We ran DFT (PBEsol) on InOsBa2O6 [Fm-3m, #225] (remark: not the ground state) and found that its net spin moment is 0.30 μB/atom. We ran DFT (r2SCAN) on Fe2Mg4O7 [Cmce, #64] and found that its net spin moment is 0.00 μB/atom.